First-principles data

Crystal & Symmetry & Functional & Formation enthalpy [eV/atom] \\
\hline
Ga$_{2}$ZnCu$_{2}$S$_{5}$ & Cm, #8 & DFT-LDA & -0.73 \\